First-principles data

TaSbO5 (I4mm) / revTPSS / calculated band gap 1.90 eV
ZrHfO4 (P21), on the lattice of ZrTiO4 / DFT (r2SCAN) / calculated band gap 4.66 eV
wurtzite CdS (No. 186), (0001) plane strained biaxially by -0.8% / DFT-PBEsol / calculated band gap 0.96 eV [lab value: unstrained CdS (P63mc): band gap 2.4 eV (bulk)]
Ca2GaN4Ta (No. 99), cell parameters taken from Sr2GaTaN4 / HSE06@PBE / calculated band gap 2.07 eV
PtRuNi2Si4 (Pm), +0.8% biaxial strain in the (001) plane / DFT (r2SCAN) / calculated band gap 0.00 eV
AlGaN2 (No. 160), +1.5% strain along [11-20], no Poisson relaxation / WC / calculated band gap 2.51 eV
S6Se2W3Zr (No. 44) / rev-vdW-DF2 / calculated band gap 0.00 eV
SnSi7 (P-43m) / PBE0@PBE / calculated band gap 1.28 eV
Ge4S3Sn4Te9 (No. 1) / GLLB-SC / calculated band gap 0.68 eV
cubic AlLaO3 (No. 221), (111) plane strained biaxially by -2% / RPBE+D3 / calculated band gap 3.56 eV [lab value: unstrained AlLaO3 (amorphous): band gap 5.6 eV]
BIn2N4Sc (No. 156) / DFT (LDA) / calculated band gap 0.82 eV
LiO6RbTa2 (No. 25), +2% uniaxial deformation along [100] / HSE06@PBE / calculated band gap 3.92 eV